With PET-OMat-S (machine-learned potential), we obtain for ordered SnSe0.5S0.5 [C2/m] a ΔEf of -0.43 eV/atom.
With r2SCAN+D3(BJ)-ATM, we obtain for Cu2In2S5Zn [Cm] a ΔEf of -0.75 eV/atom.
With LAK, we obtain for B2InSSc4 [P-6m2] a ΔEf of -0.68 eV/atom.
Calculations on CaSi2Zn [R-3m] with r2SCAN-L yield a ΔEf of -0.06 eV/atom.
With HSE06, we obtain for CaRuY2 [P4/mmm] a ΔEf of -0.30 eV/atom.
Calculations on NaRhS2 [P-3m1] with r2SCAN yield a ΔEf of -0.96 eV/atom.
With r2SCAN+rVV10+SOC, we obtain for Cd3In4MgPt4 [P-43m] a ΔEf of -0.46 eV/atom.
Calculations on Ba2BiInS5 [Cmc2_1] with PET-MAD-S 1.6 (machine-learned potential) yield a ΔEf of -1.54 eV/atom.
With LDA, we obtain for C3NbTiW [Amm2] (remark: doubtful: it includes the strain energy of another functional's geometry) a ΔEf of -0.16 eV/atom.
Calculations on ZnZr3 [P-6m2] with HSE06 yield a ΔEf of 0.04 eV/atom.
Calculations on Co3Fe2Ga2Rh [Fmmm] with r2SCAN+rVV10 yield a ΔEf of -0.28 eV/atom.
Calculations on PS3Sn [R-3] with mBEEF (remark: doubtful: it includes the strain energy of another functional's geometry) yield a ΔEf of -0.33 eV/atom.
With LDA, we obtain for AlGaIn2Sb4 [I-4] (remark: doubtful: it includes the strain energy of another functional's geometry) a ΔEf of -0.11 eV/atom.
With PBEsol, we obtain for ordered Mg0.25Cd0.75Se [P-43m] a ΔEf of -0.73 eV/atom.
Calculations on CdCu2PbS4 [I-42m] with r2SCAN yield a ΔEf of -0.45 eV/atom.
With PBEsol, we obtain for CuPtVW [Pmmm] a ΔEf of -0.08 eV/atom.